Simulation summary

compound; space group; system; functional; result
triclinic C4H5NO4S; No. 2; (001) biaxial strain, ε = +1.5%; HSE06+D3; first-shell N bond distance (max.) 1.045 Å
monoclinic GaAl6NAs6; No. 8; under uniaxial strain of +1.2% in the [100] direction; r²SCAN; "first-shell N bond distance (max.) 2.176 Å; average strain perpendicular to the loading direction -0.365 %"
C14H24N2NiO15P4; C2/c; at 0.5 GPa; r²SCAN+rVV10; "first-shell N bond distance (max.) 1.347 Å; volume change -2.187 %"
C6H7N3O3; P21/c; +1.6% biaxial strain in the (001) plane; r²SCAN+D3(BJ); "first-shell N bond distance (max.) 1.037 Å; strain component in the direction normal to (001) -1.236 %"
triclinic C4H4TlI3N2; No. 2; under uniaxial strain of +1.5% in the [010] direction; r²SCAN+D3(BJ); first-shell N bond distance (max.) 1.334 Å
Na2CN2; C2/m; -1% biaxial strain in the (001) plane; HSE06; "first-shell N bond distance (max.) 1.231 Å; strain component in the direction normal to (001) 0.756 %"
C5H8N4O4; Cc; at 6 GPa; r²SCAN+D3(BJ); "first-shell N bond distance (max.) 1.053 Å; volume change -16.04 %"
orthorhombic InB3N4; No. 38; -; HSE06; first-shell N bond distance (max.) 1.503 Å